Calculated properties

Q: What does r2SCAN+D3(BJ)+SOC give for the (001) surface of ZrTa8Nb2 [C2/m] (21.4 Å film) (remark: doubtful: it includes the strain energy of another functional's geometry)?
A: The surface energy per unit area is 3.13 J/m².